With DD-r2SCANH with spin-orbit coupling, we obtain for RaBa2Br6 (I4/mmm) a theoretical band gap of 7.09 eV.